Calculated properties

DFT-r2SCAN run on Ga atom occupying an Zr site in amorphous Zr₄₁Si₁₁N₄₈, mean over sites (remark: not checked against measurements; a learned potential made the glass; sites were chosen for an easy hop of the host's atom) finished: migration barrier into a neighboring Zr vacancy = 0.75 eV